Computed values

When V_Y^× in YAG (Al5Y3O12) (Ia-3d, No. 230) (Y-rich) is calculated with DFT (r2SCAN), the formation energy E_f is 15.07 eV.

When V_Gd^× in orthorhombic Hf2GdLaO7 (Imma, No. 74) (Gd-rich) is calculated with DFT (r2SCAN), the formation energy E_f is 12.53 eV.

When V_Cr^× in tetragonal Cr5B3 (I4/mcm, No. 140) (4c site (0, 0, 0), under Cr-rich conditions) is calculated with DFT (r2SCAN), the formation energy E_f is 1.81 eV.

We ran DFT (r2SCAN) on a neutral Ba vacancy in Ba2ZnOsO6 (Fm-3m) (Ba-rich) and found that its formation energy E_f is 7.11 eV.